First-principles data

1. tetragonal SrRu2Sb2 (I4/mmm): r2SCAN meta-GGA average C_abs/V of a small sphere in water (λ = 700–1350 nm) 6.6 μm² per μm³, average C_abs/V of a small sphere in water (λ = 400–700 nm) 17.7 μm² per μm³
2. Li8Ca3MgF16 (P4mm): r2SCAN meta-GGA theoretical minimum vertical gap between the valence and conduction bands 7.64 eV
3. rhombohedral YZrAs2 (R-3m): anisotropic Eliashberg theory in PBEsol T_c (aniso. Eliashberg) 0.5 K
4. triclinic Cs8Zr4SbF21 (P1): r2SCAN meta-GGA cell volume per atom 22.0 Å^3/atom